DFT results

- Cl6 Na3 Sc1 (010) in #14, 14.4 Å slab: r2SCAN meta-GGA ionization potential (IP) 7.43 eV